DFT results

Interstitial silicon in 3C-SiC (3C polytype, charge +1, spin 1/2, about Cs symmetry, nucleus: Si with 4 C at 1.85 to 1.97 Å and 1 Si at 2.48 Å, 2.48 Å from the atom with the most spin, mean of 2 alike) was studied in HSE06 hybrid DFT (remark: this charge is never the stable one; the state is in doubt; the isotropic part lacks core polarization), where its isotropic ²⁹Si hyperfine coupling a equals -28.6 MHz and its axial ²⁹Si hyperfine coupling b (A∥ = a + 2b) equals 0.42 MHz.